DFT results

formula & symmetry & case & method & cell volume per atom [A^3/atom] \\
\hline
monoclinic NaRh$_{2}$O$_{3}$(OH) & P2$_{1}$/m & no spin & r2SCAN & 10.0 \\
cubic Ni$_{3}$TaSe$_{4}$ & P-43m & - & r²SCAN+rVV10 & 20.4 \\
orthorhombic VCoNi$_{2}$ & Cmcm & - & r2SCAN & 10.9 \\
hexagonal Cs$_{2}$ThO$_{3}$ & P6$_{3}$/mcm & - & r²SCAN+rVV10 & 21.8 \\